Simulation summary

DD-PBE0 on HSE06 geometries predicts that the Zn_Ga–Zn_Ga center in wurtzite gallium nitride (P63mc) (charge 0, spin 1, about Cs symmetry, nucleus: Ga with 4 N at 1.92 to 1.97 Å, 3.3 Å from the atom with the most spin) (remark: probably depends on the cell's size) has a ⁶⁹Ga quadrupole coupling constant of -10.6 MHz and a spin density integrated over the atom's Voronoi cell of 0.000 electrons.